crystal & space group & case & theory & remark & IP [eV] \\
\hline
Bi$_{5}$SbS$_{3}$Te$_{6}$ & - & 2D sheet & MS0 & doubtful & 5.17 \\
NiO2 & R-3m & sheet, 2 layers & LDA & - & 8.23 \\